Calculated properties

triclinic NaFeSO4F [P-1], Se_{O} (site 4 of 4), site fraction 1/16 by r2SCAN -> ΔE_sub 3.67 eV